With r²SCAN+U, we obtain for BiGa2CrO6 in C2/c an electron m* at 27° relative to the c axis of 1.5 m_e, an electron effective mass along the b axis of 3.9 m_e and a me* at 3° from [101] of 4.7 m_e.

With r²SCAN with spin–orbit coupling, we obtain for RhPS4 in P-1 a spin-splitting energy ΔE (VB) of 0.00 meV, a spin-splitting parameter α of the valence band of 0.00 eV Å, a conduction-band spin splitting Δc of 0.00 meV and a conduction-band spin-splitting constant α of 0.00 eV Å.

With r²SCAN+U, we obtain for cubic perovskite LaNiO3 an ε2 at 3 eV excluding the intraband (Drude) term of 2.8 and an ε2 at 5 eV excluding the intraband (Drude) term of 1.2.

With r²SCAN+rVV10, we obtain for SrYScTe4 in P2/m a formation energy from the elements of -1.67 eV per atom.

With DFT-r2SCAN, we obtain for KTlPtF6 (potassium thallium platinum fluoride) in P-31c a V/N of 18.3 Å³ per atom.

Calculations on MnNbS5 (manganese niobium sulfide) in P2_1/m with r²SCAN+rVV10 yield a resistivity–mean free path product along the worst axis of 438 ×10⁻¹⁶ Ω m².

Calculations on Nb3CoC (niobium cobalt carbide) in Cmcm with DFT-r2SCAN yield a Nb 4d projected DOS at the Fermi level (states/eV per Nb atom) of 0.76, a Co 3d projected DOS at the Fermi level (states/eV per Co atom) of 0.64 and a C 2p projected DOS at the Fermi level (states/eV per C atom) of 0.060.

With DFT-r2SCAN, we obtain for Li2SrZn2Ge2 (lithium strontium zinc germanide) in R-3m an ε2 at 0.5 eV excluding the intraband (Drude) term of 7.1, an ε2 at 0.75 eV excluding the intraband (Drude) term of 3.2, an ε2 at 1 eV excluding the intraband (Drude) term of 3.8, an ε2 at 1.25 eV excluding the intraband (Drude) term of 11, an ε2 at 1.5 eV excluding the intraband (Drude) term of 9.6 and an ε2 at 2 eV excluding the intraband (Drude) term of 12.

Calculations on Ti3IrPdIn3 intermetallic in P-6 with DFT-r2SCAN yield a Fermi-level density of states g(EF) in the presence of SOC of 0.54 per eV per atom.

With r²SCAN+rVV10, we obtain for As2 P1 Sb1 Y4 in P2/m an absorption cross section per unit volume of a small sphere in water from 400 to 700 nm of 12 μm²/μm³ and an absorption cross section per unit volume of a small sphere in water from 700 to 1350 nm of 4.5 μm²/μm³.

With DFT-r2SCAN, we obtain for I1 Li1 O6 Pd1 in P-31c an absolute value of eQV_zz/h at the iodine nucleus of 104 MHz, a highest pure quadrupole resonance frequency of iodine of 31.1 MHz, a principal EFG component Vzz at the O site of -15.5 ×10²¹ V/m², a η of the EFG at O of 0.58, an absolute value of eQV_zz/h at the oxygen nucleus of 9.61 MHz and a highest pure quadrupole resonance frequency of oxygen of 2.72 MHz.

With DFT-r2SCAN, we obtain for La3Ru8B6 (lanthanum ruthenium boride) in Fmmm an interband ε2 averaged over 800–2500 nm of 49.

Calculations on Ca4Bi2Sb (calcium bismuth antimonide) in I-42d with r²SCAN+rVV10 yield an ε2 at 0.5 eV excluding the intraband (Drude) term of 43, an ε2 at 0.75 eV excluding the intraband (Drude) term of 15, an ε2 at 1 eV excluding the intraband (Drude) term of 5.6, an ε2 at 1.25 eV excluding the intraband (Drude) term of 5.2, an ε2 at 1.5 eV excluding the intraband (Drude) term of 2.6 and an ε2 at 2 eV excluding the intraband (Drude) term of 1.4.

With DFT-r2SCAN, we obtain for Ac2GeMoO8 in I-4 an electron density-of-states effective mass of 9.8 m_e, an effective density of states in the conduction band at room temperature of 7.7e+20 per cm³, an energy of the next conduction band above the lowest one of 0.08 eV, a hole eff. mass of 7.6 m_e, a density of states effective mass of holes of 17 m_e and a Nv at room temperature of 1.8e+21 per cm³.

Calculations on Ca8Ag2Ga intermetallic in C2/m with DFT-r2SCAN (remark: metallic, and in good metals electrons carry most of the heat) yield a B/G ratio of 2.42, a longitudinal acoustic velocity of 3.74 km/s, a shear wave velocity of 1.93 km/s, an average acoustic velocity of 2.16 km/s, a θ_Debye of 203 K and a minimal lattice thermal conductivity (k_min) of 0.42 W/(m·K).

With DFT-r2SCAN, we obtain for V6SnSb (vanadium tin antimonide) in Pm-3 an avg. Bader charge (V) of 0.43 e, an avg. Bader charge (Sn) of -1.21 e and an avg. Bader charge (Sb) of -1.36 e.

Calculations on Cu2MnGaS4 (copper manganese gallium sulfide) in I-42m with DFT-r2SCAN yield a m(Cu) of -0.16 μ_B, a m(Mn) of 3.99 μ_B and a m(S) of -0.04 μ_B.

Calculations on LiPuI4 (lithium plutonium iodide) in P2/m with DFT-HSE06 yield a calculated Eg^dir of 2.77 eV.

With r²SCAN+rVV10, we obtain for S3 Si1 Te3 Y8 in R-3m an unscreened plasma energy of the conduction electrons of 2.24 eV, a lowest of the three principal unscreened plasma energies of 1.56 eV, a first (lowest) plasmon energy of 16.24 eV, a solar energy absorption of an opaque layer of 54 %, a visible light transmittance of a 10 nm film of 46 % and a hyperbolic bandwidth of 0.00 eV.

Calculations on BiMnF5 (bismuth manganese fluoride) in C2/c with r²SCAN+U yield an absolute value of eQV_zz/h at the manganese nucleus of 27.6 MHz and a highest pure quadrupole resonance frequency of manganese of 7.84 MHz.

With DFT-r2SCAN, we obtain for americium oxychloride in P4/nmm an ε2 at 3 eV excluding the intraband (Drude) term of 0.28 and an ε2 at 5 eV excluding the intraband (Drude) term of 2.1.

With r²SCAN+rVV10, we obtain for Sb1 Si1 Te2 Y4 in P2/m a shear modulus μ of 42.0 GPa, an elastic modulus of 104 GPa, a Poisson's ratio σ of 0.24, a volumetric mass density of 5.57 g/cm3, a bulk modulus (K) of 66.2 GPa and a universal elastic anisotropy index of 0.86.

With r²SCAN+rVV10, we obtain for C16H16NO2Ru in P-1 a C 2p orbital occupancy per atom of 2.8, an occupied C 2p band centre relative to the VBM of -5.41 eV, an O 2p orbital occupancy per atom of 4.5 and an occupied O 2p band centre relative to the VBM of -6.12 eV.

With DFT-r2SCAN, we obtain for perovskite CaNbO3 a bulk modulus B of 179 GPa.

With DFT-r2SCAN, we obtain for Fe2CoNiN in P4/mmm an interband ε2 averaged over 800–2500 nm of 29.

Calculations on YMg2Pt9 intermetallic in P4/mmm with DFT-r2SCAN (remark: metallic, and in good metals electrons carry most of the heat) yield a B/G ratio of 2.52, a longitudinal acoustic velocity of 4.27 km/s, a shear wave velocity of 2.18 km/s, an average acoustic velocity of 2.44 km/s, a θ_Debye of 289 K and a minimal lattice thermal conductivity (k_min) of 0.76 W/(m·K).

Calculations on LaMnIn4 intermetallic in Pmma with DFT-r2SCAN yield an absolute value of eQV_zz/h at the manganese nucleus of 13.3 MHz and a highest pure quadrupole resonance frequency of manganese of 3.71 MHz.

With DFT-r2SCAN, we obtain for Au4InGa2 in R-3m an Au 5d projected DOS at the Fermi level (states/eV per Au atom) of 0.092, an In 5s projected DOS at the Fermi level (states/eV per In atom) of 0.11, an In 5p projected DOS at the Fermi level (states/eV per In atom) of 0.46, a Ga 4s projected DOS at the Fermi level (states/eV per Ga atom) of 0.12 and a Ga 4p projected DOS at the Fermi level (states/eV per Ga atom) of 0.39.

Calculations on La3PuO8 (lanthanum plutonium oxide) in Cmcm with DFT-r2SCAN yield a spacing between the uppermost valence band and the next one of like spin of 0.00 eV.

Calculations on Au5InGa in P4/mmm with DFT-r2SCAN (remark: elastically unstable) yield a C11 of 146 GPa, a C12 of 93.1 GPa, a C13 of 110 GPa, a C33 of 151 GPa, a C44 of 24.7 GPa and a C66 of -1.6 GPa.

Calculations on K2HgSnPo4 in I-42m with r²SCAN+rVV10 shifted to the HSE06 gap yield a calculated absorption edge offset above Eg of 0.54 eV, a lowest photon energy with direct absorption coefficient α_dir ≥ 10 μm⁻¹ of 1.61 eV, an absorption coefficient at 589 nm from direct transitions of 43 per μm and a photovoltaic efficiency limit of a 0.5 μm film from direct optical transitions of 8.3 %.

Calculations on ZrNb2Fe9 in R-3m with DFT-r2SCAN yield a calculated E_gap of 0.00 eV.